Simulation summary

We ran r2SCAN meta-GGA on Be12 Te3 Ti4 Zr5 (space group P-62m) and found that its volume is 15.2 Å³/atom.
We ran r2SCAN meta-GGA on Be2 F1 O4 P1 (space group P21) and found that its formation energy is -2.82 eV/atom.
We ran r2SCAN meta-GGA on Al1 O4 V1 (space group C2/m) and found that its volume is 15.7 Å³/atom.
When F6 In2 Th1 (space group P-62m) is calculated with HSE06 hybrid DFT, the net magnetic moment is 0.00 μB/atom.
When Cl6 Ta1 Tl1 (space group P-3m1) is calculated with DFT (PBE), the theoretical band gap is 2.79 eV.
When CaBe2GeSi (space group P4/nmm) is calculated with DFT (PBE), the volume is 15.3 Å³/atom.
As measured, Pt1 S2 (P-3m1) has a band gap of 0.95 eV (layer-type structure). When Pt1 S2 (space group Fd-3m) is calculated with HSE06 hybrid DFT, the theoretical band gap is 2.11 eV.
When RbGaH2 (space group Pnma) is calculated with HSE06 hybrid DFT, the theoretical band gap is 1.78 eV.
When Au1 In6 Pd4 (space group P4/mmm) is calculated with DFT (PBE), the density is 9.95 g/cm³, the energy above competing phases is 38 meV/atom, the cohesive energy is 3.28 eV/atom and the states at Fermi level is 0.36 per eV per atom.
When Co11 Ni6 Y2 (space group R-3m) (pair: Co Ni) is calculated with PET-OMATPES, in a cluster expansion on structures that the potential relaxed and DFT didn't, the disordering temperature by a learned potential's cluster expansion is 583 K, the temperature of full disorder by a learned potential's cluster expansion is 2866 K, the share of antisites at 1000 K by a learned potential's cluster expansion is 42.5 % and the ordering energy by a learned potential's cluster expansion is 32 meV per atom.
When H1 Ni1 Ti1 (space group P4/mmm) is calculated with r2SCAN meta-GGA, the net magnetic moment is 0.42 μB/atom.
As measured, CuBr (F-43m) has a density of 5.1 g/cm³ and a cohesive energy of 2.9 eV per atom. When CuBr-IV (space group P4/nmm) is calculated with r2SCAN+rVV10, the density is 5.58 g/cm³ and the cohesive energy is 3.11 eV/atom.
When monoclinic Na3AlF6 is calculated with HSE06 hybrid DFT, the theoretical least direct gap is 9.61 eV.
We ran HSE06 hybrid DFT on ordered BaAs0.5P2.5 (space group Cm) and found that its theoretical band gap is 0.26 eV.
We ran DFT (PBE) on Pd1 Pt2 Si1 (space group Pnma) and found that its density is 14.50 g/cm³, its energy above competing phases is 11 meV/atom, its cohesive energy is 5.39 eV/atom and its states at Fermi level is 0.27 per eV per atom.
We ran r2SCAN meta-GGA on Cu3 Fe1 O8 Pd1 (space group Cm) and found that its formation energy is -0.71 eV/atom.
We ran r2SCAN meta-GGA on In3 Nb1 Te4 (space group I-43m) and found that its density is 5.55 g/cm³, its energy above competing phases is 210 meV/atom and its cohesive energy is 3.12 eV/atom.
We ran r2SCAN+U on Li2FeO3 (space group Cc) and found that its density is 3.75 g/cm³.
We ran r2SCAN+rVV10 on Rb3AuSi4 (space group Pmmn) and found that its bulk modulus is 25 GPa.
We ran r2SCAN+rVV10 on As1 Cr2 H1 K2 O10 (space group P31) and found that its density is 2.90 g/cm³, its energy above competing phases is 14 meV/atom and its cohesive energy is 4.49 eV/atom.
We ran r2SCAN+rVV10 on Na2LaGdTe4 (space group R-3m) and found that its largest atomic moment is 7.03 μB, its magnetisation is 0.00 T and its lead of parallel spins over the best other order is -1 meV per magnetic atom.
We ran r2SCAN meta-GGA on Al5 Co3 Y4 (space group P-6m2) and found that its formation energy is -0.36 eV/atom.
When ordered Ba0.5Sr0.5HgO2 (space group C2/m) is calculated with HSEsol, the volume is 21.3 Å³/atom.
We ran r2SCAN+U on Co1 O4 Tc1 (space group C2/m) and found that its largest atomic moment is 2.52 μB, its magnetisation is 0.00 T and its lead of parallel spins over the best other order is -39 meV per magnetic atom.